Within r2SCAN, a Ga atom (bonded to 4 O; to 5 O without the defect; 2.38 Å from the defect) at an O vacancy holding one H (charge -1; as H on metal; the missing O was bonded to 3 Ga; nearest metals Ga at 1.9 Å, Ga at 2.4 Å, Ga at 2.5 Å, Ga at 2.7 Å and Zn at 3.4 Å) in a-InGaZnO4 (cooling rate 3 K/ps) (remark: not checked against measurements; a learned potential made the glass; it may ionize in a larger cell; metals trap two of the electrons, and in HSE06 such forms are almost never as stable as charge +1; without the cell's charged background, about 0.2 eV higher per unit of positive charge; with the core hole its sign may differ) is found to have a ΔEB(Ga 1s, initial state) with respect to the pristine-film Ga average of 0.32 eV and an initial-state Ga 1s core-level binding energy shift relative to the same atom in the defect-free structure of 0.24 eV.